First-principles data

| crystal | space group | case | method | remark | result |
|---|---|---|---|---|---|
| amorphous Ga-Zn oxide (Ga:Zn = 1:2) | - | Zn atom (bonded to 4 O; 2.66 Å from the defect) at interstitial H (charge -1; as a hydroxyl; nearest metals Zn at 2.3 Å, Zn at 2.4 Å, Zn at 2.4 Å, Zn at 2.7 Å and Ga at 2.9 Å) | r2SCAN | such values missed their lab check; a learned potential made the glass; it may ionize in a larger cell; metals trap two of the electrons, and in HSE06 such forms are almost never as stable as charge +1; includes a lasting rearrangement of the glass | ⁶⁷Zn NQCC (C_Q) -7.0 MHz; η (EFG) 0.18 |
| Sb in place of Si at the Pnma NiSi(010)–2L graphene coincidence interface | - | one solute per 1.13 nm² of interface, 4:21 surface-cell match, rotation angle 12.6°, graphene under 2.4% and 1% in-plane strain | rev-vdW-DF2 | the same calculation in r2SCAN missed its lab check; an idealized interface, with no sites tried inside the graphene | Rice-Wang ΔW<sub>sep</sub> per solute, solute retained on the cleaved NiSi surface (< 0 embrittling) -0.12 eV |
| adsorbed CF<sub>2</sub> on a hydroxylated monoclinic ZrO<sub>2</sub>(-111) slab with 2.3 terminal OH, 2.3 bridging OH and 2.3 H<sub>2</sub>O per square nanometre | - | coverage 0.75 per nm², reacted: CHF2 (with H from the surface, on O and Zr) | HSE06-D3//r2SCAN+rVV10 | not checked against measurements; other products may be lower | adsorption energy of the reacted state relative to the gas-phase molecule (negative if exothermic) -3.32 eV |
| lutetium-doped HfO<sub>2</sub> in the polar Pca2_1 phase, Lu on 6.25% of cation sites with compensating V_O on 1.56% of O sites | - | in-plane cell vectors of the polar phase's (111) plane scaled by 0% biaxial strain, own orientation of lowest energy, one special quasi-random Hf<sub>30</sub>Lu<sub>2</sub>O<sub>63</sub> cell | HSE06 on r2SCAN+rVV10 geometries | not checked against measurements | calculated bandgap energy (counting any defect levels) 4.96 eV |
| amorphous In-Ga-O with In:Ga = 1:5 | - | O atom (bonded to 3 Ga; 3.07 Å from the defect) at an O vacancy (charge +2; the missing O was bonded to 3 Ga; nearest metals Ga at 1.9 Å, Ga at 1.9 Å, Ga at 2.0 Å, Ga at 3.5 Å and Ga at 3.6 Å) | r2SCAN | not checked against measurements; a learned potential made the glass; without the cell's charged background, about 0.2 eV higher per unit of positive charge; with the core hole its sign may differ | initial-state contribution to the O 1s binding energy shift from the average over O atoms in the defect-free film 0.36 eV; initial-state O 1s core-level binding energy shift relative to the same atom in the defect-free structure 0.29 eV |
| hydrogen interstitial (H_i) in a-In-Ga-Mg-O with In:Ga:Mg = 1:1:1 | - | realization no. 1 of the 154-atom cell, electron chemical potential at the CBM, atomic reference ½H<sub>2</sub> | HSE06 | a learned potential made the glass; not checked against measurements | formation energy of the charge -1 defect at its most stable site, with only hydrides counted in the -1 state 0.44 eV |
| a single Mo adatom on Cu(111) with Mo in a quarter of its top layer | - | - | RPBE | not checked against measurements; functionals disagree on its spin; the added element's arrangement is assumed | ΔE<sub>hop</sub>, easy direction 0.848 eV; exchange diffusion barrier with a surface atom 0.651 eV |
| the reaction Rh(cyclo[CH2CHCHCHCHCH])(EtCp)* → Rh(EtCp)* + cyclo[CH2CHCHCHCHCH]* on Rh(100) | - | - | harmonic transition-state theory on r2SCAN+rVV10//rev-vdW-DF2 | the same calculation in rev-vdW-DF2 missed its lab check on barriers; the barrier may be far too high, as the path may not begin at the reactant's lowest pose | log10 of the site-normalized backward rate constant in s⁻¹ at unit coverages, 300 °C 7.3 |
| diffusion of the pair of substitutional O and a vacancy on N sites along the Σ5 (001) twist grain boundary in rock-salt TiN | - | - | PBEsol | not checked against measurements | defect segregation energy, E<sub>seg</sub>, from the TiN bulk to the boundary (negative for attraction) -1.75 eV |
| 4H-silicon carbide | - | Ga–F complex (Ga<sub>Si</sub>–F<sub>i</sub>), global-minimum configuration found for each charge state | DD-r2SCAN | the pair may not be bound; not checked against measurements | lowest of the three principal elastic dipole components, charge -2, Fermi level pinned to the VBM (positive = lattice dilation) 16.2 eV; middle principal elastic dipole moment at charge -2, Fermi level at VBM (sign convention: positive expands the crystal) 17.8 eV; most positive principal value of the elastic dipole tensor for charge state -2, Fermi level pinned at the VBM (positive for an expansive defect) 25.3 eV |
| magnesium oxide | Fm-3m | Al–B complex (Al<sub>Mg</sub>–B<sub>Mg</sub>), charge +1, spin 1/2, about Cs symmetry, nucleus: O with 1 Al at 1.91 Å and 4 Mg at 1.99 to 2.17 Å, 2.76 Å from the atom with the most spin, mean of 2 alike | HSE06 | - | Fermi contact hyperfine coupling a<sub>iso</sub> of ¹⁷O -42.2 MHz; uniaxial hyperfine constant b of the oxygen-17 nucleus (A∥ = a + 2b) -4.38 MHz; site spin magnetisation (Voronoi-cell integration) 0.041 electrons; site-projected net spin of s character (PAW sphere) 0.005 electrons; p-orbital spin population in the atom's PAW sphere 0.019 electrons |
| amorphous-phase WO<sub>3</sub> | - | reaction W-O + H2O → W-OH + H-O of one molecule with one W-O bond, product structure from scission of a representative 1.94 Å bond in a 121° W–O–W bridge, target W originally bound to 6 O, departing O to 2 W | r2SCAN+rVV10 | a learned potential made the glass; other bonds change too; its cells are open ones, with large voids | Bader atomic charge Q of the attacked tungsten centre 3.05 e; q<sub>Bader</sub>(leaving O) -1.16 e; net Bader charge on the reacting molecule's O -1.12 e; Bader charge of the transferred hydrogen 0.69 e |